Calculated properties

With PBEsol, we obtain for Re3FeB4 (space group Pm) a volume of 9.4 Å³ per atom.